First-principles data

crystal & system & functional & remark & metal off-centering along the armchair direction at s = 1.14 Å [angstrom] & metal off-centering along the armchair direction at s = 1.29 Å [angstrom] & metal off-centering along the armchair direction at s = 1.47 Å [angstrom] \\
\hline
an SnS-type monolayer of Si2SeTe (Si and Se above, Si and Te below) & uniform polarization reversal at fixed lattice, s is the path length over all atoms & r2SCAN+rVV10 & not checked against measurements & -0.34 & -0.43 & -0.50 \\